Computed values

Compound & Symmetry & Theory & Nearest neighbours (H–O) [Å] & Nearest neighbours (Se–O) [Å] & Nearest neighbours (Cd–O) [Å] \\
\hline
CdSeO3·H2O & Pnma & r2SCAN+rVV10 & 0.98 & 1.66 & 2.25 \\